- CaGeO3 (R-3), neutral calcium vacancy, 40-atom simulation cell: r2SCAN meta-GGA avg. 1NN radial relaxation around the defect (+ outward, − inward) 0.018 Å, maximum atomic displacement in the host lattice 0.383 Å
- Zr2TaNbTe8 (P-3m1), neutral Zr vacancy, 36-atom cell, from the pure elements: r2SCAN+D3(BJ) E_form 5.13 eV
- CuH3NCl (I213), bromine on the chlorine site, substitution level 1/8: r2SCAN meta-GGA theoretical largest Eg near the Fermi energy 2.467 eV, theoretical gap between the highest occupied and lowest unoccupied levels 2.467 eV
- PbSeO4 (P21/c), (001) surface, 3.5 Å film: r2SCAN meta-GGA ionization potential (IP) 7.58 eV
- K3TaSeTe3 (R3m), Nb substituting for Ta, 1 in 4: HSE06 hybrid DFT theoretical largest Eg near the Fermi energy 1.964 eV, theoretical gap between the highest occupied and lowest unoccupied levels 1.964 eV
- H2InAsO5 (P-1), lead on the indium site, substitution level 1/4: r2SCAN meta-GGA energy of substitution 2.88 eV
- BaAuZnIn (R3m), (11-20) surface, 9.1 Å thick film: optPBE-vdW theoretical energy band gap 0.00 eV
- Ti3Se2 (I4/mmm): r2SCAN+D3(BJ) a-axis lattice constant 3.348 Å, lattice parameter c 16.29 Å, calculated density 5.485 g/cc, ⟨dNN⟩ 2.589 Å, average layer-to-layer distance 8.143 Å
- L21 ScCu2Al, tantalum on the scandium site, substitution level 1/8: N12 (remark: doubtful: it includes the strain energy of another functional's geometry) energy of substitution 1.05 eV
- MgCdZn6O8 (Pm): HSE06 hybrid DFT theoretical largest Eg near the Fermi energy 2.426 eV, theoretical gap between the highest occupied and lowest unoccupied levels 2.426 eV
- MgY2Rh3 (P-3m1), (10-10) surface, 8.1 Å thick film: rev-vdW-DF2 theoretical energy band gap 0.00 eV
- In2Se (Cmcm), (0 0 1) surface, 12.0 Å thick film: DFT-LDA (remark: doubtful: it includes the strain energy of another functional's geometry) surface formation energy 0.32 J/m^2
- La2Ru3Ni (R-3m): r2SCAN meta-GGA density of states within about 0.4 eV of the Fermi energy 0.850 states/eV per atom
- AgRhF5 (C2/c), neutral rhodium vacancy, 28-atom simulation cell: r2SCAN meta-GGA avg. 1NN radial relaxation around the defect (+ outward, − inward) 0.318 Å, maximum atomic displacement in the host lattice 0.720 Å
- Mg6IrZn (I4/mmm), Sn substituting for Zn, 1 in 9: SevenNet-l3i5 (machine-learned potential) (remark: doubtful: it relaxed to a cell whose proportions differ from the given one's by over 8%) energy of substitution 0.12 eV
- cooperite (PtS), indium on the platinum site, substitution level 1/16: PET-OMat-S (machine-learned potential) energy of substitution -0.14 eV